DFT results

Formula  Symmetry  Case  Functional  Distance from the Mo atom to its nearest neighbour, B (charge +1) [Å]  Distance from the Mo atom to its nearest neighbour, B (charge 0) [Å]
cubic BAs  F-43m  interstitial Mo  HSE06  2.07  2.09